compound, space group, case, method, donor level (+1/0) above E_v [eV], donor level (+1/0) below E_c [eV]
SrLaAsSe, #160, F dopant on a Se site (F_{Se}), r²SCAN+rVV10 with HSE06 band edges, 1.35, 0.02